Q: What does LDA give for ScYIr₄ [F4̄3m] (remark: doubtful: it includes the strain energy of another functional's geometry)?
A: The enthalpy of formation is -0.8 eV per atom.

Task: estimate the r2SCAN+rVV10 result for Hg₂SeTe [R3m] (remark: without LO-TO splitting).
Answer: highest Γ-point phonon frequency 128 cm⁻¹